the reaction MoF5* + SiH3* → MoF4* + SiH3F* on Si-terminated Mo3Si(110) was studied in r²SCAN+rVV10//rev-vdW-DF2 (remark: this method puts whole depositions too far uphill; a bond is so stretched that an adsorbate may be little more than its pieces), where its reaction energy E_rxn, non-interacting separate adsorbates equals -0.91 eV.
SiCl3_ad → SiCl2_ad + Cl_ad on PtSi (011) (Si-terminated, axes b < a < c) was studied in r²SCAN+rVV10//rev-vdW-DF2 (remark: not checked against measurements), where its reaction energy E_rxn, non-interacting separate adsorbates equals -0.33 eV.
Within optB88-vdW//r²SCAN+rVV10, the reaction [CH3S]* + MoCl5 → Cl* + [CH3S]MoCl4 at a full inhibitor layer of methanethiol (bound by MeSH + OH* → CH3S* + H2O; 4.5 per nm²) on a-Al2O3 with an OH site density of 7.2 sites/nm² (1.11 nm² supercell) (remark: not checked against measurements; one patch of a glass that a learned potential made; the slab has a lower form) is found to have an E(separated products) − E(separated reactants) of -0.82 eV.
*TiF4 → *TiF3 + *F on Al3Ti(110) (Al-terminated) was studied in RPBE//rev-vdW-DF2 (remark: this method puts whole depositions too far uphill), where its reaction energy E_rxn, non-interacting separate adsorbates equals 0.75 eV.
Within RPBE//rev-vdW-DF2, the reaction Al(CH3CH(CH2)CH3)* + H* → Al* + CH3CH(CH3)CH3* on Al-terminated γ-TiAl(110) (remark: this method puts whole depositions too far uphill) is found to have a reaction energy E_rxn, non-interacting separate adsorbates of 0.69 eV.
Within r²SCAN on r²SCAN+rVV10 geometries, the reaction Si-CH3 + NH3 → Si-NH2 + CH4 of one molecule with one Si-CH3 bond in amorphous carbon-doped silicon oxide (SiCOH) with a methyl/Si molar ratio of unity (represented by Si22C22O33H66) (for one representative 1.85 Å Si–C bond, attacked Si coordinated by 3 O and 1 C, leaving C by 3 H and 1 Si, at 110°, 111° and 112° to the breaking bond) (remark: the same calculation in r2SCAN+rVV10 missed its lab check on reaction energies; the glass is a bond-switching model) is found to have a final-state energy relative to the free reactant molecule and pristine glass (by-product in the gas phase, negative if exoergic) of -0.74 eV.
The reaction MoO2Cl2 → MoOCl2* + O* on Ru(0001) with 1 ML of H in fcc hollow sites (1.01 nm² supercell) was studied in r²SCAN+rVV10 (remark: not checked against measurements), where its reaction energy before product desorption, relative to the separated reactants, with the surface annealed equals 0.27 eV.
the splitting of an adsorbed P2 molecule into 2 P adatoms on Ir(211) was studied in r²SCAN+rVV10//rev-vdW-DF2 (remark: not checked against measurements; a pose with a barely broken bond is lower), where its reaction energy E_rxn, non-interacting separate adsorbates equals -1.64 eV.
The reaction O-H* + SiMe3(NMe2) → O-SiMe3* + HNMe2 (SiMe3(NMe2) = (dimethylamino)trimethylsilane) on aminated monoclinic HfO2(001) with 3.8 × 10¹⁴ cm⁻² bridging NH2 and 3.8 × 10¹⁴ cm⁻² bridging OH (1.06 nm² supercell) was studied in r²SCAN+rVV10 (remark: not checked against measurements; the slab has a lower form), where its ΔEr for forming the adsorbed products from the non-interacting reactants equals -0.12 eV, its E(separated products) − E(separated reactants) equals 0.29 eV and its desorption energy E_des of the gas-phase product equals 0.41 eV.
Within RPBE//rev-vdW-DF2, the reaction CH3C(O)2CHC(CH2)O* + O* → CH3C(O)2CHC(CH)O* + OH* on Mo(110) (remark: not checked against measurements) is found to have a reaction energy E_rxn, non-interacting separate adsorbates of 0.87 eV.
Within rev-vdW-DF2, the reaction AlH(Cp)* → Al(Cp)* + H* on Al/Sc-terminated Al3Sc(111) (remark: this method puts whole depositions too far uphill) is found to have a reaction energy E_rxn, non-interacting separate adsorbates of -0.10 eV.
the loss of one H atom from adsorbed CH3CNC to the Rh(111) surface, leaving CH2CNC* and H* was studied in optB88-vdW//rev-vdW-DF2 (remark: not checked against measurements), where its reaction energy E_rxn, non-interacting separate adsorbates equals 0.10 eV.
the surface reaction Al(Me-amd)Cl(ads) → AlCl(ads) + Me-amd(ads) on NiAl(110) with mixed Al/Ni termination (Me-amd: N,N'-dimethylacetamidinate) was studied in optB88-vdW//rev-vdW-DF2 (remark: this method puts whole depositions too far uphill), where its reaction energy E_rxn, non-interacting separate adsorbates equals 0.56 eV.
Within rev-vdW-DF2//r²SCAN+rVV10, the reaction Al(CH3)3(g) → Al(CH3)2* + CH3* (dissociative adsorption; Al(CH3)2 goes to the C atom and CH3 to the Si atom) at an atom of a step's edge and a top atom bonded to it (bare C and bare Si) on H-precovered 4H-SiC(0001) surface with bilayer steps, bare only where the reaction needs open sites (2.62 nm² surface cell) (remark: not checked against measurements) is found to have a reaction energy from separated reactants to product of -3.27 eV.
the elementary step CH3CCHC(CH2)O* → CH3CCHCCH2* + O* at the Ni/Si-terminated (111) surface of NiSi was studied in r²SCAN+rVV10//rev-vdW-DF2 (remark: not checked against measurements), where its reaction energy E_rxn, non-interacting separate adsorbates equals -1.45 eV.
The reaction Mo(NtBu)2(NMe2)2 → Mo(NtBu)2(NMe2)* + NMe2* (Mo(NtBu)2(NMe2)2 = bis(tert-butylimido)bis(dimethylamido)molybdenum) at a full inhibitor layer of butanethiol (bound by BuSH → C4H9* + S* + ½ H2; 2.7 per nm²) on bare tungsten(110) (1.48 nm² supercell) was studied in optB88-vdW//r²SCAN+rVV10 (remark: not checked against measurements; the inhibitors move aside, over an unknown barrier), where its ΔEr for forming the adsorbed products from the non-interacting reactants equals -0.33 eV.
The reaction [C6H6N]* + HfCl4 → Cl* + [C6H6N]HfCl3 at a full inhibitor layer of aniline (bound by aniline + OH* → C6H6N* + H2O; 2.7 per nm²) on a-MoO3 surface (4.1 OH nm⁻²) representing the native oxide of molybdenum (1.46 nm² supercell) was studied in optB88-vdW//r²SCAN+rVV10 (remark: not checked against measurements; one patch of a glass that a learned potential made), where its E(separated products) − E(separated reactants) equals 0.75 eV.
Within RPBE//rev-vdW-DF2, MoNI* → MoN* + I* on the Mo/N-terminated β-Mo2N(001) surface (remark: this method puts whole depositions too far uphill) is found to have a reaction energy E_rxn, non-interacting separate adsorbates of 0.45 eV.
Within RPBE//rev-vdW-DF2, the elementary reaction MoF6* → MoF5* + F* on Si-terminated MoSi2(112) (tetragonal phase) at a preadsorbed Si coverage of 16.9 nm⁻² (surface cell area 1.24 nm²) (remark: this method puts whole depositions too far uphill; the layer rearranges into a lower form than its reference; the surface itself rearranges; an adsorbed state may be short-lived; a ligand has nearly left the adsorbed molecule; the layer has a lower arrangement that the search missed) is found to have a reaction energy E_rxn, non-interacting separate adsorbates of -0.24 eV.
Within ωB97M-V//r²SCAN+rVV10, the reaction [C6H5N]H* + Hf(NMe2)4 → [C6H5N]Hf(NMe2)3* + HNMe2 (Hf(NMe2)4 = tetrakis(dimethylamido)hafnium) at a full inhibitor layer of aniline (bound by aniline + OH* → C6H6N* + H2O; 3.9 per nm²) on a-Ta2O5 with an OH site density of 4.7 sites/nm² (1.27 nm² supercell) (remark: not checked against measurements; one patch of a glass that a learned potential made; the slab has a lower form) is found to have an E(separated products) − E(separated reactants) of 0.14 eV.
the reaction ScCpCl* → Sc(Cp)* + Cl* on Sc/Si-terminated ScSi(010) (axes c < a < b) was studied in optB88-vdW//rev-vdW-DF2 (remark: this method puts whole depositions too far uphill; the program warned about an electronic state), where its reaction energy E_rxn, non-interacting separate adsorbates equals 0.78 eV.
The etch step (*Si)2(*SiF)SiF + F2(g) → (*Si)(*SiF)SiF2 + *SiF (F2 breaking the Si-Si back bond; doped with As; As in place of a subsurface Si, two bonds from the site) on Si(100)(2×1) with two F atoms per dimer (one on each Si) (1.18 nm² surface cell) was studied in rev-vdW-DF2//r²SCAN+rVV10 (remark: not checked against measurements; a state is metallic, and so sensitive to the k-mesh; for very heavy doping, and the dopant's effect is uncertain by about 0.1 eV), where its product energy relative to the separated reactants equals -6.69 eV.
The reaction SiH2CH3* → SiH2* + CH3* (decomposition of an adsorbed fragment; the group's CH3 moves to a surface Ge atom that is two bonds from its site, and its Si atom bonds to a surface Ge atom that is two bonds from its site) at the two atoms of one dimer (Ge-SiH2CH3 and Ge-H) on otherwise clean Si(001)-2×1, with its top layer of Ge (2.36 nm² cell) was studied in RPBE//r²SCAN+rVV10 (remark: not checked against measurements), where its reaction energy to the product, at the best site found equals 0.11 eV.
The reaction O-H* + Ru(EtCp)2 → O-Ru(EtCp)* + EtCpH (Ru(EtCp)2 = bis(ethylcyclopentadienyl)ruthenium) at a full inhibitor layer of (dimethylamino)trimethylsilane (bound by SiMe3(NMe2) + H* → SiC3H9* + C2H7N; 2.0 per nm²), less one molecule per cell, on β-Si3N4(0001) with 6.0 OH/nm² and 6.0 NH/nm² (1.50 nm² supercell) was studied in rev-vdW-DF2//r²SCAN+rVV10 (remark: not checked against measurements; the slab has a lower form), where its ΔEr for forming the adsorbed products from the non-interacting reactants equals 0.15 eV and its E(separated products) − E(separated reactants) equals 1.72 eV.